## Sc$_3$RuPt$_2$(1 1 0) surface (space group #123), 4.6 Å slab
HSEsol results
remark: doubtful: it includes the strain energy of another functional's geometry
surface energy: 1.76 J/m²

## WGe$_2$ (tungsten digermanide) (space group #139), Hf at the W position (HfW), sublattice concentration 1/9
r²SCAN results
substitution energy: -1.16 eV

## Cd2Hg2ZnTe5 (space group I-4m2), (100) surface, 9.1 Å film
HSE results
surface energy: 0.19 J/m²

## MgPbSe2 (space group R3m)
MACE-MPA-0 (machine-learned potential) results
lowest optical phonon at the zone centre (negative if imaginary): 59.84 cm⁻¹

## C14 Laves phase ScTc$_2$
WC results
density of states within about 0.4 eV of the Fermi level: 0.918 states/eV per atom

## ZrPd$_2$Ag (space group #123), neutral Ag vacancy defect (VAg), 32-atom simulation cell
OFR2 results
density of states within about 0.4 eV of the Fermi level: 0.442 states/eV per atom

## ordered AlAs$_{0.5}$Sb$_{0.5}$(0 1 0) surface (space group #166), 7.6 Å slab
HSE results
work function: 4.72 eV

## hexagonal La2O3 (space group P-3m1), Se substituting for O (6-fold site), 1 in 18
HSE results
calculated widest gap near the Fermi level: 4.688 eV
calculated gap between filled and empty levels: 4.688 eV
observed: undoped La2O3 (P-3m1): band gap 6.0 eV (approximate)